DFT results

| Formula | Space group | Case | Method | Remark | Result |
|---|---|---|---|---|---|
| Ga3AlSb4 | P-43m, cubic | Mg dopant on an Al site (Mg_{Al}) | DD-RSH-CAM | - | ε(-/0) − Ev 0.02 eV; Ec − ε(-/0) 1.07 eV |
| Ag2SeO3 | P21/c, monoclinic | F dopant on an O site (F_{O}), crystallographic site 4e, x/a = 0.31, y/b = 0.22, z/c = 0.81 | DD-RSH-CAM | - | ε(-/+) − Ev 3.29 eV; Ec − ε(-/+) 1.31 eV |
| Mg2NbN3 | C2/c | interstitial H | HSE06 | - | ε(-/+) − Ev 2.00 eV; Ec − ε(-/+) 0.30 eV |
| LiHo3Ge2O8F2 | C2/c, monoclinic | F vacancy (V_{F}) | DD-RSH-CAM | further charges may be stable; 4f levels left out | ε(0/+) − Ev 6.28 eV; Ec − ε(0/+) 1.81 eV; ε(-/0) − Ev 7.32 eV; Ec − ε(-/0) 0.78 eV |
| CuHg2AlSe4 | I-4, tetragonal | Hg antisite on the Cu site (Hg_{Cu}) | r2SCAN+rVV10 with HSE06 band edges | - | ε(0/+) − Ev 0.87 eV; Ec − ε(0/+) 0.00 eV |
| niningerite (MgS) | - | native Mg interstitial (Mg_{i}) | HSE06 | further charges may be stable | ε(+/2+) − Ev 3.31 eV; Ec − ε(+/2+) 0.50 eV |
| GaAl3O6 | P-1, triclinic | H in an interstitial position (H_{i}) | HSE06 | - | ε(-/+) − Ev 4.32 eV; Ec − ε(-/+) 1.48 eV |
| AgCd2AlO4 | I-42m, tetragonal | Ag vacancy (V_{Ag}) | r2SCAN with HSE06 band edges | further charges may be stable | ε(-/0) − Ev 0.93 eV; Ec − ε(-/0) 0.43 eV |